{"formula": "InAl₂As₃", "sg": "Cc", "case": "(010) surface, d_slab = 6.2 Å", "xc": "HSE03", "calculated band gap [eV]": 0.95}
{"formula": "Ti4InSiC2", "sg": "P-6m2", "case": "(11-20) surface, 7.7 Å film", "xc": "HSE06 hybrid DFT", "remark": "doubtful: it includes the strain energy of another functional's geometry", "E_surf [J m-2]": 2.44}
{"formula": "Pd₂BiO₄", "sg": "P-1", "xc": "HSE06 hybrid DFT", "electronic density of states near the Fermi level (within about 0.4 eV) [states/eV per atom]": 0.014}
{"formula": "Ta5VSi2", "sg": "P-4m2", "xc": "DFT (PBEsol)", "average volume per atom [Å³/atom]": 15.7}
{"formula": "CoNi₇Ge₄", "sg": "Pm", "case": "point defect Ag_Ni (site 2 of 7), 1/14 substitution", "xc": "DFT (PBEsol)", "energy of substitution [eV]": 1.68}
{"formula": "ZnBi₂O₆", "sg": "P-31m", "xc": "r2SCAN meta-GGA", "average volume per atom [Å³/atom]": 12.8}
{"formula": "Fe₁₆CoPt₁₁Ni₄", "sg": "Cm", "xc": "vdW-DF2", "electronic density of states near the Fermi level (within about 0.4 eV) [states/eV per atom]": 0.906, "spin polarization P close to the Fermi level [%]": -29.13, "largest local spin magnetic moment μ_spin [Bohr magnetons]": 2.753}
{"formula": "Mn₂Fe₃Co₂Ni₃", "sg": "Pm", "case": "point defect v_Co⁰ (next to 2 Co, 4 Fe, 4 Mn and 2 Ni), 30-atom cell, chemical potentials of the pure elements", "xc": "HSE06 hybrid DFT", "remark": "doubtful: it includes the strain energy of another functional's geometry", "defect formation energy [eV]": 0.11}
{"formula": "SnBr2", "sg": "P-3m1", "case": "sheet, 1 layer", "xc": "HSE06 hybrid DFT", "VBM depth below vacuum [eV]": 7.01}
{"formula": "Mg₅NiO₆", "sg": "C2/m", "case": "point defect v_Mg⁰ (site 1 of 3), 36-site supercell", "xc": "HSE06 hybrid DFT", "calculated E_gap (HOMO-LUMO) [eV]": 0.000, "net spin magnetization integrated over the cell [Bohr magnetons]": 4, "largest local spin magnetic moment μ_spin [Bohr magnetons]": 1.504}
{"formula": "FrNa₂SbS₄", "sg": "I-42m", "xc": "r2SCAN meta-GGA", "a-axis lattice constant [Å]": 7.376, "cell length c [Å]": 9.082}
{"formula": "ordered Al₀.₂₅In₀.₇₅N", "sg": "Pm-3m", "xc": "SevenNet-0 (machine-learned potential)", "arithmetic mean of the Voigt and Reuss shear moduli [GPa]": 88.61, "Hill-averaged Young's modulus [GPa]": 231.6, "Voigt-Reuss-Hill Poisson ratio ν_VRH": 0.307, "speed of sound (longitudinal, polycrystalline) [km s⁻¹]": 6.609, "aggregate shear-wave velocity VS [km s⁻¹]": 3.489, "Debye temperature derived from elastic moduli [K]": 504.6}